{"formula": "LiTaF3", "sg": "R-3", "xc": "GGA-PBE", "remark": "doubtful: the gap is so narrow that the bands may be inverted", "hole eff. mass (directional harmonic avg.) [m0]": 0.189}
{"formula": "hexagonal MoSSe", "sg": "P63mc, hexagonal", "case": "uniaxial [1-100] strain of +1.6%, laterally clamped", "xc": "DFT-LDA", "hole eff. mass (directional harmonic avg.) [m0]": 0.768, "total energy per atom referenced to zero strain [meV/atom]": 2.749, "uniaxial stress (tension positive) [GPa]": 3.342}